crystal & space group & system & method & remark & result \\
\hline
SiO$_2$(101) surface in the α-cristobalite phase with a silanol number of 4.9 OH/nm² (single silanols) & - & etch step (*O)SiF2(CH3) + HF(g) + NH3(g) → *OH + NH3(g) + SiF3(CH3)(g) (HF breaking the last Si-O back bond, with NH3 as the proton's relay), lateral cell size: 1.63 nm² & rev-vdW-DF2//r2SCAN+rVV10 & r2SCAN+rVV10 missed its lab check on barriers; a barrierless path may exist; a higher saddle may lie on the way; a proton is already shared or passed in the adsorbed state; the saddle covers only a later part of the step & activation barrier (from the adsorbed state) 0.74 eV; overall barrier (largest rise from any state to a later one, desorption included) 1.73 eV \\
bare Ta(110) & - & surface Ta atom (bonded to 10 Ta, and to C of the adsorbate; 0.1 Å above the adsorbate-free surface's top heavy atom; one of 3 alike) beside reacted InMe3 (split into CH3In (on Ta) and 2 × CH3 (on Ta)), coverage 0.81 per nm² & RPBE ΔSCF on r2SCAN+rVV10 geometries & its lab check passed, but had no case like this; other products may be lower & core-level Ta 4f7/2 binding energy (from the Fermi level, calibrated to one measured line) 21.98 eV; core-level Ta 4f7/2 binding-energy shift (relative to the substrate's own line) 0.41 eV \\
amorphous SiO$_2$ sandwiched between TiN(001) electrodes with 1.7 additional O atoms/nm² & - & N atom (bonded to 6 Ti at 2.02 to 2.15 Å; 3.0 Å from the defect's centre; 4.2 Å into the electrode from the electrode's other outer plane) at O on N's site (4.2 Å into the electrode from the electrode's outer plane) in a stack & r2SCAN meta-GGA & one small model of the interface & Bader charge of N (ground state) -1.83 e \\
Al4Sb3As & P-43m & Ti on Al's site, an ordered alloy & G0W0 from r2SCAN + r2SCAN+rVV10 relaxation energies & spin-orbit coupling matters here, and is left out; less sure for a partly filled d or f shell; not converged with the cell's size; not checked against measurements & transition level above valence band (+1/0) 0.80 eV \\
fluorinated (001)-oriented m-HfO$_2$ slab with 7.6 bridge-bonded F atoms per nm² & - & O atom (bonded to H and C; donating an H bond to O) of intact adsorbed HCOOH, adsorbed at an areal density of 0.95/nm² & r2SCAN ΔSCF on r2SCAN+rVV10 geometries & not checked against measurements; one of several forms of this termination; the surface is metastable, as it has a lower form & core-level O 1s binding-energy shift (relative to O bonded to H and C in gaseous HCOOH) -1.42 eV; initial-state part of the O 1s shift (relative to O bonded to H and C in gaseous HCOOH) 0.37 eV; final-state (screening) part of the O 1s shift (relative to O bonded to H and C in gaseous HCOOH) -1.79 eV \\
wurtzite gallium mononitride & - & B$_{\mathrm{Ga}}$–Ca$_{\mathrm{Ga}}$ pair, charge 0, spin 1/2, about Cs symmetry, nucleus: B with 3 N at 1.45 to 1.54 Å, part of the defect, 2.9 Å from the atom with the most spin & r2SCAN on HSE06 geometries & - & quadrupole coupling eQVzz/h of ¹¹B 3.34 MHz; net spin on the atom (in its Voronoi cell) -0.003 electrons \\
a single Pt adatom on Ru(10-10) & - & - & RPBE & the same calculation in r2SCAN+rVV10 missed its lab check on metal adatoms; the program warned about an electronic state; the slab's magnetism may be an artefact & adsorption energy from the free atom (negative if bound) -5.190 eV \\
CuAl2 & I4/mcm & randomly placed interstitial B atoms, 2.9 per 100 lattice sites & DFT (PBEsol) & the interstitials may not be on their most stable site & root-mean-square displacement of the atoms from their lattice sites 0.15 Å; largest principal strain against the perfect crystal at equal volume (in any cell, uncertain by up to 2 points) 1.0 %; mean number of Al neighbors of an interstitial 5; mean number of Cu neighbors of an interstitial 3.2 \\
the second transition state in the aqueous cleavage of the Si-O bond of Si(CH3)(OH)2-OSiH3 (a cluster model of a low-k organosilicate) by OH⁻ & - & 6 further explicit waters, etchant at 1 mol/L, associative path; at this point: Si-O breaks & B3LYP-D4/C-PCM & - & Si-O distance (bond to the leaving group) 2.219 Å; magnitude of the imaginary frequency 151 cm-1 \\
zircon-type hafnium(IV) silicate & - & interstitial Ti diffusion, path: the lowest for long-range travel along one line, charge +4 & r2SCAN meta-GGA & depends on the cell's size; a rival form or path lies close; not checked against measurements & lowest principal value of the saddle's elastic dipole less the ground state's orientation average (positive if it expands the crystal) -5.0 eV; middle principal value of the saddle's elastic dipole less the ground state's orientation average (positive if it expands the crystal) -4.5 eV; highest principal value of the saddle's elastic dipole less the ground state's orientation average (positive if it expands the crystal) 9.0 eV \\
molybdenum mononitride & Pnma & V_N–C complex, C neighboring 6 Mo, incl. N vacancy formation, μ_C from CH$_4$ with H$_2$ as product, μ_N from pure N & r2SCAN meta-GGA & not checked against measurements; the defect's cell may have distorted, which slightly raises its energy & solution energy (without zero-point energy) 2.31 eV; solution energy (with zero-point energy) 1.76 eV \\
interstitial O atom in the vicinity of the a-HfO$_2$/a-In$_2$O$_3$ interface & - & at a depth of 1.4 Å in amorphous In$_2$O$_3$ from interface 1, bonded to 2 In + 1 O for q = +2 and to 4 In for q = -2 & HSE06 hybrid DFT & one site in one model; not converged with the cell's size; this method missed its lab check & effective correlation energy U (charge -1) -1.21 eV \\
vanadium(III) nitride & P$\bar{6}$m2 & Ga solute, element-rich limits at μ$_i$ = μ$_i$(pure element) or where a vacancy formation energy reaches zero, other compounds neglected & PBEsol on r2SCAN geometries & the same calculation in r2SCAN missed its lab check; this route is in doubt & equilibrium activation energy of diffusion by V vacancies, from its most stable site (V-rich) 7.01 eV; equilibrium activation energy of diffusion by N vacancies, from its most stable site (V-rich) 5.27 eV; equilibrium activation energy of diffusion by V vacancies, from its most stable site (N-rich) 4.25 eV; equilibrium activation energy of diffusion by N vacancies, from its most stable site (N-rich) 13.55 eV \\
metallic silver & Fm$\bar{3}$m & substrate-free layer, 1.19 nm thick, parallel to the (111) plane, slab of 5 atomic layers, ordered Cl adlayer (6.9 atoms/nm²) on the top surface, 300 K, transport along [1$\bar{2}$1] & RPBE on rescaled r2SCAN geometries & not checked against measurements; the adsorbed atoms are so close that they probably repel and overlap & ballistic conductance per width 11.3 G₀/nm; ballistic conductance per cross-sectional area 0.719 ×10¹⁵ S/m²; ratio to the bulk's ballistic conductance per area 0.867; ratio to the bulk's conductivity (at the same constant relaxation time) 0.659; ratio to the clean film's ballistic conductance (along the same crystal direction) 0.850 \\
polar orthorhombic HfO$_2$ (space group 29) with cation-site Sc at 12.5% and compensating O vacancies on 3.12% of the O sublattice & - & biaxially strained (-2%) (001) film, single Hf$_{28}$Sc$_4$O$_{62}$ SQS, coherent polarization reversal, O-crossing path through Pbcm (cation planes traversed) & r2SCAN meta-GGA & the same calculation in r2SCAN+rVV10 missed its lab check; includes an atom's hop to another site; real films switch at far lower fields & intrinsic coercive field from the path's steepest slope (forward) 17.5 MV/cm; intrinsic coercive field from the path's steepest slope (backward) 17.5 MV/cm \\
F-doped Σ7 (321)[$\bar{1}$11] symmetric tilt grain boundary of fcc Ir & - & 1.21 solute atoms/nm² & r2SCAN meta-GGA & this method missed its lab check & segregation energy from its most stable site in bulk Ir (negative if bound) (most stable site) -1.66 eV \\
non-crystalline In–Ga–Zn oxide with [In]:[Ga]:[Zn] = 2:3:1 & - & O atom (bonded to 1 In, 1 Ga and 2 Zn; 2.82 Å from the defect) at interstitial H (charge +1; as a hydroxyl; nearest metals Ga at 2.6 Å, Ga at 2.6 Å, In at 2.7 Å, Zn at 2.8 Å and Ga at 2.8 Å) & LAK on r2SCAN geometries & such values missed their lab check; a learned potential made the glass; includes a lasting rearrangement of the glass & quadrupole coupling C_Q of ¹⁷O 2.18 MHz \\
monoclinic gallium sesquioxide & - & Ca$_{\mathrm{Ga}}$–Fe$_{\mathrm{Ga}}$ pair, charge -1, spin 5/2, on the Ga site with 6 O at a mean 2.00 Å and the Ga site with 6 O at a mean 2.00 Å, about C1 symmetry, nucleus: Fe with 6 O at 1.88 to 2.13 Å, part of the defect and with the most spin & DD-PBE0 on HSE06 geometries & - & net spin on the atom (in its Voronoi cell) 4.299 electrons \\
non-crystalline In–Ga–Zn oxide with [In]:[Ga]:[Zn] = 2:1:3 & - & O atom (neighbours Ga at 2.01 Å (which has 4 O), Ga at 2.01 Å (4 O), Zn at 2.06 Å (4 O), Zn at 2.14 Å (4 O); 2.21 Å from the defect) at an O vacancy (charge +2; the missing O was bonded to 1 In, 1 Ga and 2 Zn; nearest metals Zn at 2.1 Å, Zn at 2.2 Å, In at 2.4 Å, Ga at 2.5 Å and In at 3.0 Å), 1 eV broadening, energies calibrated against the measured ZnO peak & r2SCAN with half a core hole & such values missed their lab check; a learned potential made the glass & onset of the O K-edge absorption (where the cross-section reaches 0.25 Mb) 532.65 eV; centroid of the O K-edge absorption (over 528 to 548 eV) 538.30 eV; peak energy of the O K-edge absorption (the only peak) 535.5 eV \\
non-crystalline In–Ga–Zn oxide with [In]:[Ga]:[Zn] = 2:1:2 & - & H atom (of a hydroxyl; nearest O at 0.974 and 2.15 Å; its O has Zn at 1.97 Å (which has 4 O), In at 2.10 Å (5 O)) at an O vacancy holding two H (charge +2; as one H on metal and a hydroxyl; the missing O was bonded to 3 In and 1 Zn; nearest metals Zn at 1.9 Å, In at 2.1 Å, In at 2.2 Å, Ga at 3.7 Å and In at 3.8 Å) & r2SCAN meta-GGA & such values missed their lab check, which had only other elements; a learned potential made the glass & quadrupole coupling C_Q of ²H 0.274 MHz; field-gradient asymmetry η 0.07 \\
gas-phase metathesis of Pt(CH$_2$CHCH$_2$)$_2$ with SiH$_3$N(CH$_3$)$_2$ yielding Pt(CH$_2$CHCH$_2$)(N(CH$_3$)$_2$) and SiH$_3$CH$_2$CHCH$_2$ & - & - & ωB97X-D3(BJ) & - & Pt-C distance (reacting bond in the first reactant) 2.11 Å; Pt-C Mayer bond order (reacting bond in the first reactant) 1.77; Hirshfeld charge on the Pt in the first reactant 0.27 e; Si-N distance (reacting bond in the second reactant) 1.72 Å; Si-N Mayer bond order (reacting bond in the second reactant) 1.11; Hirshfeld charge on the Si in the second reactant 0.34 e \\
the gas-phase silylation SiF4 + SiH2Cl2 → SiHCl2SiF3 + HF & - & - & CCSD(T)//ωB97X-D3(BJ) & not checked against measurements & reaction enthalpy at 298 K 173.0 kJ/mol \\
tantalum(III) nitride & P$\bar{6}$m2 & Ge diffusing by the vacancy mechanism, substitutional on the N site, paired with a N vacancy, chemical potentials limited by the elemental phases or spontaneous vacancy formation, competing compounds neglected & r2SCAN meta-GGA & this method missed its lab check; may not be converged with the cell's size; diffusion in real samples may be far faster & activation energy of diffusion with equilibrium vacancies (Ta-rich) 6.71 eV; activation energy of diffusion with equilibrium vacancies (N-rich) 9.36 eV \\
HfZrO4 & Pc & C on O's site next to Si on Hf's site, polar orthorhombic phase, Hf and Zr in alternate (001) planes, charge -1, spin 1/2, on the O site with 2 Hf and 2 Zr at a mean 2.19 Å, about C1 symmetry, nucleus: Zr with 6 O at 2.04 to 2.28 Å and 1 C at 2.33 Å, 2.33 Å from the atom with the most spin & DD-PBE0 on HSE06 geometries & this charge is never the stable one; the isotropic part is numerically unsure by about 3 MHz; the isotropic part lacks core polarization & isotropic ⁹¹Zr hyperfine coupling a -28.1 MHz \\